Computed values

K2Na2TiTe4 (space group C222), -1% biaxial strain in the (100) plane / DFT-PBEsol (remark: without LO-TO splitting) / highest phonon wavenumber at q = 0 (without LO–TO splitting) 286 cm⁻¹
Ba3Mg3Sb2AsH3 (space group R3) / HISS (remark: without LO-TO splitting) / highest phonon wavenumber at q = 0 (without LO–TO splitting) 1052 cm⁻¹
In2Ga2AsSb3 (space group Pmm2), +2% biaxial strain in the (100) plane / SevenNet-0 (machine-learned potential) (remark: without LO-TO splitting) / highest phonon wavenumber at q = 0 (without LO–TO splitting) 195 cm⁻¹
K2NbSbO6 (space group Fm-3m) / PET-OMAD-S (machine-learned potential) (remark: without LO-TO splitting) / highest phonon wavenumber at q = 0 (without LO–TO splitting) 831 cm⁻¹